bare TiN(100) slab, RuO4 adsorbed on a full inhibitor layer of benzotriazole (bound by benzotriazole → C6H4N3* + ½ H2; 5.0 per nm²), 1.78 nm² periodic slab model; r2SCAN+rVV10 (remark: it binds more strongly between the inhibitors; the adsorbed precursor is ionized, so this holds only at about one per cell); shortest distance from the molecule's O to an inhibitor's H 2.50 Å; precursor Ru height relative to the top of the undisturbed layer (highest heavy atom) 2.6 Å; net Bader charge on the adsorbed molecule -0.46 e
W (110), bare, Mo(CO)6 adsorbed on a full inhibitor layer of ethanol (bound by EtOH → C2H5O* + ½ H2; 6.7 per nm²), less one molecule per cell,, 1.48 nm² periodic slab model; r2SCAN+rVV10 (remark: the reference layer relaxed to a lower form); shortest distance from the molecule's O to an inhibitor's H 2.52 Å; precursor Mo height relative to the top of the undisturbed layer (highest heavy atom) 3.3 Å; net Bader charge on the adsorbed molecule -0.11 e
a-Si$_3$N$_4$ slab terminated by NH$_2$ (4.3 nm⁻²) and NH (4.3 nm⁻²), RuO4 adsorbed on a full inhibitor layer of butyltrihydroxysilane (bound by Si(nBu)(OH)3 + NH2* → SiC4H11O3* + NH3; 3.4 per nm²), less one molecule per cell,, 1.16 nm² periodic slab model; r2SCAN+rVV10 (remark: one patch of a glass that a learned potential made; the reference layer relaxed to a lower form; the slab has a lower form); shortest distance from the molecule's O to an inhibitor's H 2.26 Å; precursor Ru height relative to the top of the undisturbed layer (highest heavy atom) -3.1 Å; net Bader charge on the adsorbed molecule -0.10 e
Ru (0001), bare, tricarbonyl(trimethylenemethane)ruthenium adsorbed on a full inhibitor layer of 1-hexyne (bound by BuCCH → C6H9* + ½ H2; 6.3 per nm²), 1.57 nm² periodic slab model; r2SCAN+rVV10; shortest distance from the molecule's O to an inhibitor's H 2.69 Å; precursor Ru height relative to the top of the undisturbed layer (highest heavy atom) 3.8 Å; net Bader charge on the adsorbed molecule -0.01 e
a-Al$_2$O$_3$ with a surface OH coverage of 7.2 per nm², Mo(CO)6 adsorbed on a full inhibitor layer of butylphosphonic acid (bound by BuPO3H2 + OH* → PC4H10O3* + H2O; 5.4 per nm²), less one molecule per cell,, 1.11 nm² periodic slab model; r2SCAN+rVV10 (remark: one patch of a glass that a learned potential made; the reference layer relaxed to a lower form; the slab has a lower form); shortest distance from the molecule's O to an inhibitor's H 2.39 Å; precursor Mo height relative to the top of the undisturbed layer (highest heavy atom) 0.1 Å; net Bader charge on the adsorbed molecule -0.03 e
Cu (111), bare, tricarbonyl(trimethylenemethane)ruthenium adsorbed on a full inhibitor layer of 1-octanethiol (bound by OctSH → C8H17S* + ½ H2; 6.1 per nm²), 1.48 nm² periodic slab model; r2SCAN+rVV10; shortest distance from the molecule's O to an inhibitor's H 2.66 Å; precursor Ru height relative to the top of the undisturbed layer (highest heavy atom) 4.0 Å; net Bader charge on the adsorbed molecule -0.01 e
a-SiO$_2$ with a surface OH coverage of 4.1 per nm², tricarbonyl(trimethylenemethane)ruthenium adsorbed on a full inhibitor layer of butanoic acid (bound by nPrCOOH + OH* → C4H7O2* + H2O; 3.4 per nm²), less one molecule per cell,, 1.45 nm² periodic slab model; r2SCAN+rVV10 (remark: one patch of a glass that a learned potential made; the slab has a lower form); shortest distance from the molecule's O to an inhibitor's H 2.55 Å; precursor Ru height relative to the top of the undisturbed layer (highest heavy atom) -0.5 Å; net Bader charge on the adsorbed molecule 0.00 e
Mo (110), bare, MoO2Cl2 adsorbed on a full inhibitor layer of 3-hexyne (bound by hexyne → C6H9* + ½ H2; 3.3 per nm²), 1.54 nm² periodic slab model; r2SCAN+rVV10 (remark: the adsorbed precursor is ionized, so this holds only at about one per cell); shortest distance from the molecule's O to an inhibitor's H 2.40 Å; precursor Mo height relative to the top of the undisturbed layer (highest heavy atom) 2.0 Å; net Bader charge on the adsorbed molecule -0.43 e